{"compound": "Ni₃AgSb₂Bi", "space_group": "Cm, #8", "system": "[001] axis strained uniaxially by +1.5%", "method": "r2SCAN", "volume per atom [Å3/atom]": 18.3}
{"compound": "Sn₂Au₂Co", "space_group": "P3m1, #156", "method": "HSEsol", "volume per atom [Å3/atom]": 18.6}
{"compound": "Co₂B (dicobalt boride)", "space_group": "Fddd, #70", "method": "r2SCAN", "formation energy from the elements [eV atom⁻¹]": -0.21}
{"compound": "B₂PAs", "space_group": "R3m, #160", "system": "(101̄0)-plane biaxial strain: -2.4%", "method": "PBEsol", "directional harmonic mean hole mass ⟨1/mh*⟩⁻¹ [mₑ]": 0.251, "elastic strain energy [meV atom⁻¹]": 18.82, "direction-averaged in-plane stress σip (positive for tension) [GPa]": -10.30}
{"compound": "Y5O7", "space_group": "C2/m", "system": "+4.5% uniaxial strain along [010], other dimensions held", "method": "WC", "DOS within ~0.4 eV of EF [states/eV per atom]": 0.168}
{"compound": "BaIn2B2O7", "space_group": "Cmcm", "method": "PBEsol", "formation energy from the elements [eV atom⁻¹]": -2.24}
{"compound": "ZrHfCd₂N₄", "space_group": "P2/m, #10", "system": "constrained to the Mg₂HfZrN₄ lattice", "method": "PBEsol", "mean nearest-neighbour distance [angstrom]": 2.193, "mean distance between the cadmium site and the 6 closest atoms [angstrom]": 2.333}
{"compound": "PdTiGe", "space_group": "Pnma, #62", "system": "(100)-plane biaxial strain: -0.5%", "method": "MACE-MPA-0 (machine-learned potential)", "elastic strain energy [meV atom⁻¹]": 0.578, "direction-averaged in-plane stress σip (positive for tension) [GPa]": -1.190}
{"compound": "Ni₄YSi₆", "space_group": "I4̄2m, #121", "system": "constrained to the YRu₄Si₆ lattice", "method": "HSE06", "DOS within ~0.4 eV of EF [states/eV per atom]": 0.337}
{"compound": "MoW₂ZrSi₄", "space_group": "C2/m, #12", "method": "RPA@r2SCAN", "formation energy from the elements [eV atom⁻¹]": 0.03}
{"compound": "InCoHf₂", "space_group": "P4/mmm, #123", "method": "WC", "DOS within ~0.2 eV of EF [states/eV per atom]": 1.033, "average Fermi velocity [10⁵ m/s]": 2.550, "spin polarization ratio near the Fermi energy [%]": 1.62, "maximum local spin moment [Bohr magnetons]": 0.850}
{"compound": "PbIn₂C", "space_group": "P6₃/mmc, #194", "method": "HISS", "bulk elastic modulus [GPa]": 71}
{"compound": "Zr₃NaO₆", "space_group": "Cm, #8", "method": "SevenNet-l3i5 (machine-learned potential)", "remark": "without LO-TO splitting", "highest optical phonon frequency at Γ [cm⁻¹]": 514}
{"compound": "NiAs-type SnIr", "system": "(112̄0)-plane biaxial strain: +1.5%", "method": "HSE06", "theoretical electronic band gap [eV]": 0.00}
{"compound": "Ga₄Ca₂Sr", "space_group": "Immm, #71", "method": "r2SCAN-L", "formation energy from the elements [eV atom⁻¹]": -0.53}
{"compound": "Mn₂LaBaS₅", "space_group": "P4/mmm, #123", "system": "(001)-plane biaxial strain: -1.5%", "method": "PBEsol", "theoretical electronic band gap [eV]": 0.00}